Compound	System	Functional	Remark	¹⁷O QCC (C_Q) [MHz]	Quadrupolar asymmetry parameter ηQ
melt-quenched amorphous InGaZnO4 (quench rate 270 K/ps)	O atom (bonded to 2 Ga and 1 Zn; 3.57 Å from the defect) at an O vacancy (charge +2; the missing O was bonded to 1 In and 2 Zn; nearest metals Zn at 1.9 Å, Zn at 2.3 Å, In at 2.4 Å, Zn at 3.3 Å and In at 3.3 Å)	DFT (r2SCAN)	such values missed their lab check; a learned potential made the glass	4.70	0.49